{"formula": "surface reaction NbCl5_ads + H_ads → NbCl4_ads + HCl_ads on Si-terminated NbSi2(10-12)", "xc": "rev-vdW-DF2", "remark": "a lower path, on which other bonds change too, may exist", "breaking Nb-Cl bond distance at the TS [Å]": 2.80, "d(Cl–H) at the transition state for the incipient bond [Å]": 1.57, "ν_imag of the transition state (magnitude, slab frozen) [cm-1]": 899, "q_Bader(ads) at the TS [e]": -0.95, "zero-point energy contribution to the forward activation barrier [eV]": -0.10}